Calculated properties

Q: What does r²SCAN+rVV10 give for FeCu₂Al₄ [#139]?
A: The electronic density of states near the Fermi level (within about 0.2 eV) is 0.455 states/eV per atom.

Task: estimate the GGA-PBEsol result for Zr₂Rh₆B [#225].
Answer: electronic density of states near the Fermi level (within about 0.2 eV) 0.637 states/eV per atom, Voigt–Reuss–Hill shear modulus 114.0 GPa, polycrystalline Young's modulus (Hill) 296.0 GPa, stiffness matrix element C11 375.7 GPa, stiffness matrix element C12 179.0 GPa and stiffness matrix element C44 125.9 GPa

Q: What does BLYP give for CoMn₃Ni₄ [#123] (under uniaxial strain of +2.4% in the [110] direction) (remark: not the ground state)?
A: The electronic density of states near the Fermi level (within about 0.2 eV) is 1.333 states/eV per atom, the spin polarization near E_F is 12.39 % and the maximum local spin moment is 1.705 μ_B.

Q: What does LAK give for TaRh₃ [#194]?
A: The electronic density of states near the Fermi level (within about 0.2 eV) is 0.712 states/eV per atom.

Q: What does BLYP give for PdNi₂Sn₄ [#166] (at 12 GPa)?
A: The electronic density of states near the Fermi level (within about 0.2 eV) is 0.312 states/eV per atom.

Task: estimate the r²SCAN+SOC result for Mg₄AgCu [#97].
Answer: electronic density of states near the Fermi level (within about 0.2 eV) 0.318 states/eV per atom

Task: estimate the r²SCAN-L result for FeS [#129] (+2% [100] uniaxial strain, lateral dimensions fixed).
Answer: electronic density of states near the Fermi level (within about 0.2 eV) 0.485 states/eV per atom and average v_F 3.224 10⁵ m/s

Task: estimate the r2SCAN meta-GGA result for ScPdCuSn [#216].
Answer: electronic density of states near the Fermi level (within about 0.2 eV) 0.341 states/eV per atom and average v_F 5.627 10⁵ m/s

Q: What does optB88-vdW give for HgSn4SeTe4 [I4mm]?
A: The electronic density of states near the Fermi level (within about 0.2 eV) is 0.347 states/eV per atom.

Task: estimate the WC result for In₄NPAs₂ [#156].
Answer: electronic density of states near the Fermi level (within about 0.2 eV) 0.102 states/eV per atom

Q: What does r²SCAN+D3(BJ) give for 1T-TiTe₂ [#164] (sheared by +4.5% between the [11̄00] and [0001] axes)?
A: The electronic density of states near the Fermi level (within about 0.2 eV) is 0.427 states/eV per atom, the average v_F is 4.005 10⁵ m/s, the strain energy is 2.538 meV atom⁻¹ and the τ is 0.642 GPa.

Task: estimate the HSE06 hybrid DFT result for SrAu₂Si₂ [#139].
Answer: electronic density of states near the Fermi level (within about 0.2 eV) 0.258 states/eV per atom

Q: What does r²SCAN+SOC give for HfTi₂Li₃ [#123]?
A: The electronic density of states near the Fermi level (within about 0.2 eV) is 0.608 states/eV per atom, the maximum local spin moment is 0.950 μ_B and the max. abs. orbital moment on a single atom is 0.072 μ_B.

Q: What does OFR2 give for Ca₂GaSn [#123]?
A: The electronic density of states near the Fermi level (within about 0.2 eV) is 0.391 states/eV per atom and the average v_F is 8.039 10⁵ m/s.

Q: What does r²SCAN+rVV10 give for TaZr2S6 [P-3m1]?
A: The electronic density of states near the Fermi level (within about 0.2 eV) is 0.300 states/eV per atom.

Q: What does GGA-PBEsol give for CuGePAs [#160]?
A: The electronic density of states near the Fermi level (within about 0.2 eV) is 0.327 states/eV per atom, the average v_F is 5.976 10⁵ m/s, the Voigt–Reuss–Hill shear modulus is 29.79 GPa, the polycrystalline Young's modulus (Hill) is 79.75 GPa, the stiffness matrix element C11 is 127.2 GPa and the stiffness matrix element C12 is 71.34 GPa.

Q: What does BEEF-vdW give for SnGeSi [#12] (-2.4% (100) biaxial strain, out-of-plane dimension fixed)?
A: The electronic density of states near the Fermi level (within about 0.2 eV) is 0.032 states/eV per atom, the strain energy is 14.07 meV atom⁻¹ and the average in-plane stress (σ_xx + σ_yy)/2 (tensile > 0) is -3.646 GPa.

Q: What does HSEsol give for marcasite OsN₂?
A: The electronic density of states near the Fermi level (within about 0.2 eV) is 0.126 states/eV per atom.

Task: estimate the r²SCAN+SOC result for Y3Au2 [Cmmm] (on the lattice of Y3Cu2).
Answer: electronic density of states near the Fermi level (within about 0.2 eV) 0.797 states/eV per atom

Task: estimate the HSE06 hybrid DFT result for Ti₂InN [#160] (same cell size and shape as Hf₂InN).
Answer: electronic density of states near the Fermi level (within about 0.2 eV) 0.477 states/eV per atom and average v_F 3.507 10⁵ m/s

Q: What does WC give for AuPd [#141] (remark: doubtful: the average over energy may be far from the value at the Fermi level itself, and can even change the other way)?
A: The electronic density of states near the Fermi level (within about 0.2 eV) is 0.783 states/eV per atom.

Q: What does HSE06 hybrid DFT give for La₂AgSi [#225]?
A: The electronic density of states near the Fermi level (within about 0.2 eV) is 0.681 states/eV per atom and the average v_F is 3.038 10⁵ m/s.

Q: What does GAM give for VNi₂ [#71] (same cell size and shape as MoNi₂)?
A: The electronic density of states near the Fermi level (within about 0.2 eV) is 1.059 states/eV per atom and the average v_F is 2.854 10⁵ m/s.

Q: What does optB88-vdW give for Fe₇Al₂ [#164]?
A: The electronic density of states near the Fermi level (within about 0.2 eV) is 0.856 states/eV per atom, the spin polarization near E_F is -21.92 % and the maximum local spin moment is 2.336 μ_B.